* bare (100) face of TiN, reaction [C4H7O]* + Ru(PhEt)(Et-chd) → [C4H7O]Ru(PhEt)* + Et-chd (Ru(PhEt)(Et-chd) = (1-ethyl-1,4-cyclohexadiene)(ethylbenzene)ruthenium) at a full inhibitor layer of butanal (bound by butanal → C4H7O* + ½ H2; 5.6 per nm²), less one molecule per cell,, A = 1.78 nm² per cell: r2SCAN+rVV10 (remark: not checked against measurements; from a constrained structure, not a true saddle; the true top may be higher) transition-state energy (relative to the separated reactants) 2.10 eV, activation barrier (from the adsorbed state) 2.86 eV
* silicon (Si) (Fd$\bar{3}$m), silicon recoil atom, primary knock-on atom with 4 bonds to Si, given 14.3 eV of kinetic energy along [-1 -0.48 0.9], 16° from head-on with a bonded neighbor, aimed 0.7 Å wide of the Si atom 2.3 Å ahead, one 144-atom simulation at 0 K: r2SCAN molecular dynamics distance of the struck atom from its site (at 37.01 fs) 1.34 Å, distance of the struck atom from its site (at 54.6 fs) 1.56 Å, distance of the struck atom from its site (at 86.21 fs) 1.76 Å
* gas-phase dissociative ionization e⁻ + Rh(C5Me5)(cod) → Rh(C5Me5)⁺ + cod + 2 e⁻, cod: 1,5-cyclooctadiene: B2GP-PLYP-D3(BJ)//ωB97X-D3(BJ) (remark: not checked against measurements) thermochemical threshold energy at 0 K 9.89 eV
* InGaZnO$_{4}$ in a low-density amorphous state at 4.75 g/cm³, Ga atom (bonded to 4 O; 3.05 Å from the defect) at interstitial H (charge +1; as a hydroxyl; nearest metals In at 2.6 Å, In at 2.6 Å, In at 3.0 Å, Ga at 3.0 Å and Zn at 3.3 Å): r2SCAN (remark: such values missed their lab check; a learned potential made the glass) quadrupole coupling C_Q of ⁷¹Ga 16.8 MHz, field-gradient asymmetry η 0.57
* gaseous CoCl2(AsH3)⁻, triplet, anion of: (arsine)dichlorocobalt: ωB97X-D3(BJ) zero-point energy 0.700 eV, lowest harmonic wavenumber 18 cm-1, highest harmonic wavenumber 2239 cm-1
* 2H-WS2 (P63/mmc), interstitial Mn, in the growth that favours it most, with chemical potentials relative to the elements of -0.96 eV for Mn: r2SCAN+rVV10 with HSE06 band edges (remark: a lower state may be missing; the defect may not keep this charge in a larger cell; not checked against measurements) formation energy with Fermi level at valence band top (charge -1) 5.23 eV
* non-polar orthorhombic (Pbcn) HfO2 with uncompensated vacancies on 1.56% of the O sites, pseudomorphic to the polar phase's (001) plane biaxially strained by -2%, adopting its own minimum-energy orientation, Hf$_{32}$O$_{63}$ cell: r2SCAN+rVV10 mean Bader charge of Hf 2.70 e, mean Bader charge of O -1.37 e
* gaseous SnH(OH)2, name: hydridodihydroxotin: ωB97M-V//ωB97X-D3(BJ) Sn 5p share of the extra electron's orbital in the relaxed anion 50 %, Sn 5s share of the extra electron's orbital in the relaxed anion 26 %, H 1s share of the extra electron's orbital in the relaxed anion 17 %, O 2p share of the extra electron's orbital in the relaxed anion 5 %, root-mean-square radius of the extra electron's orbital in the relaxed anion 1.9 Å
* cyclo[C(CC)CHCHC(CO)CHCH]* → cyclo[C(CC)CHCHCCHCH]* + CO* on the Ru(10$\bar{1}$1) surface: harmonic transition-state theory on r2SCAN+rVV10//rev-vdW-DF2 (remark: the same calculation in rev-vdW-DF2 missed its lab check on barriers) log10 of the forward rate constant in s⁻¹ (200 °C) 4.3, log10 of the forward rate constant in s⁻¹ (300 °C) 6.2, log10 of the forward rate constant in s⁻¹ (400 °C) 7.5, log10 of the backward rate constant in s⁻¹ (300 °C, per site at unit coverages) 4.4
* RuO$_{4}$ surface species on a RuAl(100) slab with aluminum termination: RPBE//rev-vdW-DF2 (remark: the same calculation in rev-vdW-DF2 missed its lab check on binding energies; the surface itself rearranges) harmonic free energy of adsorption at 10 Pa (200 °C) -4.83 eV, harmonic free energy of adsorption at 10 Pa (300 °C) -4.55 eV, harmonic free energy of adsorption at 10 Pa (400 °C) -4.26 eV
* gaseous IrHF, name: fluorohydridoiridium: ωB97M-V//ωB97X-D3(BJ) (remark: a ground state's spin is unsure) ground-state spin multiplicity 2
* zircon-type hafnium silicate, hafnium-site vacancy (V$_{Hf}$), ground-state configuration in each charge state: HSE06 (remark: not checked against measurements) relaxation volume (charge -2, Fermi level at the valence band top) 8.1 Å³, relaxation volume (charge -2, Fermi level at the conduction band bottom) 0.2 Å³, slope of the formation energy with tensile biaxial strain in the (001) plane (charge -2, Fermi level at the valence band top) -102 meV/%, slope of the formation energy with tensile strain under uniaxial stress along [100] (charge -2, Fermi level at the valence band top, minimum over orientations) -108 meV/%, slope of the formation energy with tensile strain under uniaxial stress along [100] (charge -2, Fermi level at the valence band top, maximum over orientations) 11 meV/%
* acac loss from adsorbed SiI$_{3}$OC(CH$_{3}$)(CHC(CH$_{3}$)(O)), giving acac* + SiI$_{3}$*, on Co/Si-terminated CoSi(100), acac: acetylacetonate: harmonic transition-state theory on r2SCAN+rVV10//rev-vdW-DF2 (remark: the same calculation in rev-vdW-DF2 missed its lab check on barriers; only an estimate, as no saddle converged; the slab's lower magnetic state isn't used; further bonds break past the saddle) log10 of the backward rate constant in s⁻¹ (300 °C, per site at unit coverages) -4.2, log10 of the reaction probability per collision from the gas (300 °C) 0.0
* 4H-SiC (space group P6₃mc) in which N replaces 6.25% of the Si atoms (3.0×10²¹ cm⁻³), neutral dopant in a periodic supercell, quasi-cubic site with 4 C neighbors, undoped r2SCAN lattice parameters, C$_{s}$ site symmetry, without SOC: HSE06 on r2SCAN geometries (remark: not checked against measurements; another form is close in energy, and other methods may prefer it; the valence band edge is ill-defined) calculated mean energy of the lowest minority-spin impurity band in the gap (above the valence band edge) 0.31 eV, calculated bottom of the lowest minority-spin impurity band in the gap (above the valence band edge) -0.28 eV, calculated top of the lowest minority-spin impurity band in the gap (above the valence band edge) 0.84 eV, filling of the lowest minority-spin impurity band in the gap 100 %, share on N of the lowest minority-spin impurity band in the gap 14 %, share on N's neighbors of the lowest minority-spin impurity band in the gap 39 %
* single Ar atom on pristine freestanding graphene: RPBE-D3(0) on r2SCAN+rVV10 geometries (remark: r2SCAN+rVV10 missed its lab check on the few such cases measured) adsorption energy (in its physisorption well, negative if bound) -0.086 eV
* 1H-TaS$_{2}$ monolayer, free-standing, with one top-side S point vacancy and one Ni atom, at the transition state for crossing the sheet: rev-vdW-DF2 deformation energy of the sheet 1.77 eV
* Ti(CH$_{3}$CH(CH$_{2}$)CH$_{3}$)(CH$_{3}$)Cl$_{2}$ on Al-terminated Al$_{3}$Ti(110): rev-vdW-DF2 (remark: this method missed its lab check) formation energy (against Ti(s), CH4(g), HCl(g) and H2(g)) -1.32 eV
* gaseous VOBr3, name: tribromooxovanadium: ωB97M-V//ωB97X-D3(BJ) Br 4p share of the orbital emptied by vertical ionization 100 %, root-mean-square radius of the orbital emptied by vertical ionization 2.5 Å
* SiO2 on Si0.75Ge0.25(001) strained to Si, Si atom (bonded to 1 O at 1.66 Å, 2 Si at 2.36 to 2.60 Å and 1 Ge at 2.40 Å; 1.4 Å from the defect's centre; 0.8 Å into the Si0.75Ge0.25 from the interface) at an O vacancy (charge 0; 0.3 Å into the Si0.75Ge0.25 from the interface) in a stack: PBEsol ΔSCF on HSE06 geometries (remark: atoms' shifts narrowly missed their lab check; one small model of the interface; the alloy is an ordered stand-in; the frozen core made Si's shifts 12% too large in test molecules) core-level Si 2p binding-energy shift (relative to the mean line inside the Si0.75Ge0.25 without the defect) 1.05 eV, initial-state part of the Si 2p shift (relative to the mean line inside the Si0.75Ge0.25 without the defect) 0.86 eV, final-state (screening) part of the Si 2p shift (relative to the mean line inside the Si0.75Ge0.25 without the defect) 0.19 eV
* reaction Co(CH$_{2}$CHCH$_{2}$)(CO)$_{3}$(g) + 1/2 H$_{2}$(g) → Co(s) + 3/2 C$_{2}$H$_{4}$(g) + 3 CO(g): RPBE//rev-vdW-DF2 (remark: this method missed its lab check, putting depositions too far uphill) electronic reaction energy 2.17 eV, reaction free energy with each gas at 1 bar (200 °C) -0.10 eV, reaction free energy with each gas at 1 bar (300 °C) -0.55 eV, reaction free energy with each gas at 1 bar (400 °C) -0.98 eV
* beta-Ga2O3 (C2/m), interstitial Ar: HSE06 (remark: the guest may have taken a host atom's site) distance from the Ar atom to its nearest neighbour, O (charge +2) 2.58 Å
* (100)-(2×1) Si$_{0.5}$Ge$_{0.5}$ with a single H on each dimer atom, having adsorbed 2.4 HCl per nm², surface area of 1.23 nm² per cell: r2SCAN+rVV10 (remark: a rebuilt layer, which a real surface needn't reach; one random arrangement of the alloy) mean Bader charge before the modification (lifted surface Si bonded to 3 Cl of the added atoms) 0.86 e, mean Bader charge after the modification (lifted surface Si bonded to 3 Cl of the added atoms) 2.23 e, mean length of the intact back bonds to Ge before the modification (lifted surface Si bonded to 3 Cl of the added atoms) 2.444 Å, mean length of the intact back bonds to Ge after the modification (lifted surface Si bonded to 3 Cl of the added atoms) 2.356 Å
* amorphous oxide with a metal composition of In:Ga:Zn = 2:1:2, Zn atom (neighbours O at 1.93, 1.98 and 1.98 Å; nearest metal Ga at 2.85 Å; 1.85 Å from the defect) with the most spin in its sphere at an O vacancy (charge +1; the missing O was bonded to 1 In, 1 Ga and 1 Zn; nearest metals Zn at 1.8 Å, In at 1.9 Å, Ga at 2.4 Å, Zn at 3.0 Å and In at 3.3 Å): LAK on r2SCAN geometries (remark: a learned potential made the glass; this form is never the stable one in HSE06) net s spin on the atom (in its PAW sphere) 0.065 electrons, net p spin on the atom (in its PAW sphere) 0.058 electrons, net d spin on the atom (in its PAW sphere) -0.002 electrons
* scandium trialuminide (Al$_{3}$Sc) (Pm$\bar{3}$m), O bound to the Al vacancy, O coordinated by 3 Al and 2 Sc: r2SCAN Bader charge of O -1.82 e, Bader volume of O 13.5 Å³